DFT results

Compound	Case	Method	Remark	Barrier to long-range migration in 3D [eV]
bixbyite In<sub>2</sub>O<sub>3</sub>	diffusion of interstitial C, net charge +4	r²SCAN	this method missed its lab check	1.75